Computed values

a-SiO₂ with an areal fluorine density of 4.1×10¹⁴ cm⁻², etch step (*O)2SiF2 + F(g) → (*O)SiF3 + *O• (F• breaking the Si-O back bond, from the Si side), initial first coordination shell of one Si: F at 1.56, 1.58 Å and O at 1.60, 1.61 Å, in-plane cell area 1.45 nm² / r2SCAN+rVV10 (remark: one patch of a glass that a learned potential made; one site of one small amorphous model; the surface is metastable, as it has a lower form) / zero-point correction to the activation barrier from the adsorbed state 0.00 eV